Ag2SiS3 (Cmc21) / DFT-PBEsol / formation energy -0.4 eV/atom
MgZn<sub>7</sub>Te<sub>8</sub> (I-42m) / DFT (LDA) (remark: doubtful: it includes the strain energy of another functional's geometry) / formation energy -0.3 eV/atom
BeMg3S2Te2 (R3m) / DFT-HSE06 / formation energy -1.1 eV/atom
Al<sub>5</sub>BP<sub>6</sub> (C2/m) / DFT-PBEsol / formation energy -0.2 eV/atom
Ag<sub>2</sub>NiGeSe<sub>4</sub> (Pmn2<sub>1</sub>) / DFT-PBEsol / formation energy -0.1 eV/atom
Pb2TiSnO6 (P4/mmm) / DFT-HSE06 (remark: doubtful: it includes the strain energy of another functional's geometry) / formation energy -1.9 eV/atom
La4AsS7 (P-4m2) / SG4 / formation energy -1.8 eV/atom
Cr<sub>4</sub>ZrSe<sub>8</sub> (P-3m1) / mBEEF (remark: doubtful: it includes the strain energy of another functional's geometry) / formation energy -0.8 eV/atom
C<sub>8</sub>H<sub>6</sub>Se<sub>2</sub> (P2<sub>1</sub>/c) / DFT-PBEsol (remark: doubtful: it includes the strain energy of another functional's geometry) / formation energy 0.1 eV/atom
BaIn (P-1) / DFT-PBEsol / formation energy -0.5 eV/atom
Li<sub>2</sub>TcF<sub>6</sub> (P-3m1) / DFT-PBEsol / formation energy -2.3 eV/atom
Ca<sub>5</sub>PdAg<sub>4</sub> (P4/mmm) / MS-B86bl (remark: doubtful: it includes the strain energy of another functional's geometry) / formation energy -0.3 eV/atom
Y<sub>3</sub>B (R-3m) / DFT-PBEsol / formation energy 0.1 eV/atom
C<sub>11</sub>H<sub>20</sub>P<sub>2</sub>O<sub>3</sub> (P1) / rVV10 / formation energy -0.3 eV/atom
Cu3BiO4 (I-42m) / MACE-MPA-0 (machine-learned potential) / formation energy -0.8 eV/atom
TaTiNb<sub>5</sub>Pd (Immm) / optB88-vdW (remark: doubtful: it includes the strain energy of another functional's geometry) / formation energy -0.1 eV/atom